First-principles data

transition-state theory on rev-vdW-DF2//r2SCAN+rVV10 run on α-cristobalite SiO2(101) with 4.9 single silanols per nm², reaction O-Sn(NMe2)3* + H2S → O-Sn(NMe2)2(SH)* + HNMe2 (co-reactant's ligand exchange; following O-H* + Sn(NMe2)4 → O-Sn(NMe2)3* + HNMe2; the grafted Sn is bonded to one O of the surface), 1.63 nm² cell (remark: r2SCAN+rVV10 missed its lab check on barriers) finished: log10 of the rate of crossing the barrier in s⁻¹ (from the gas at 1 Torr, per free site, 100 °C) = 3.8, log10 of the rate of crossing the barrier in s⁻¹ (from the gas at 1 Torr, per free site, 200 °C) = 3.3, log10 of the rate of crossing the barrier in s⁻¹ (from the gas at 1 Torr, per free site, 300 °C) = 3.0, log10 of the rate of crossing the barrier in s⁻¹ (from the gas at 1 Torr, per free site, 400 °C) = 2.7, log10 of the rate constant of crossing the barrier in s⁻¹ (from an intermediate, 100 °C) = 10.0, log10 of the rate constant of crossing the barrier in s⁻¹ (from an intermediate, 200 °C) = 10.6
HSE06 ΔSCF on r2SCAN+rVV10 geometries run on hydroxylated monoclinic HfO2(-111), with 2.3 terminal OH and 2.3 bridging OH per nm², surface Hf atom (bonded to 6 O, and to N of the adsorbate; 1.5 Å below the adsorbate-free surface's top heavy atom) beside the adsorbed product of the step O-H* + O-Zr(C5H5)(NMe2)2* → (O)2Zr(C5H5)(NMe2)* + HNMe2 (earlier: ZrCp(NMe2)3 binds at O-H and loses NMe2 as HNMe2), coverage 0.76 per nm² (remark: its lab check passed, but had no case like this; the product may have lower forms; less sure for a transition metal in a compound) finished: core-level Hf 4f7/2 binding-energy shift (relative to the substrate's own line) = -0.11 eV
r2SCAN ΔSCF on r2SCAN+rVV10 geometries run on Si(100)-(2×1), with one NH2 and one H on each dimer, and every NH2 on the same side of the row, Si atom (bonded to 2 H and 2 I, and to N of the surface) of intact adsorbed SiH2I2, coverage 0.85 per nm² (remark: its lab check passed, but had no case like this; at best metastable, as a reacted form is lower) finished: core-level Si 2p3/2 binding energy (from the vacuum level of the adsorbate-free surface, calibrated to one measured line) = 105.49 eV, core-level Si 2p3/2 binding-energy shift (relative to the substrate's own line) = 2.24 eV, initial-state part of the Si 2p3/2 shift (relative to the substrate's own line) = 1.18 eV, final-state (screening) part of the Si 2p3/2 shift (relative to the substrate's own line) = 1.06 eV
ωB97M-V//ωB97X-D3(BJ) run on Ir(CH2CHCH2)(CO)2 + CH4 → IrH(CH2CHCH2)(CH3)(CO)2 (gas phase, oxidative addition) finished: Eckart tunneling factor at the highest transition state (100 °C) = 1.8, Eckart tunneling factor at the highest transition state (200 °C) = 1.4, Eckart tunneling factor at the highest transition state (300 °C) = 1.3, Eckart tunneling factor at the highest transition state (400 °C) = 1.2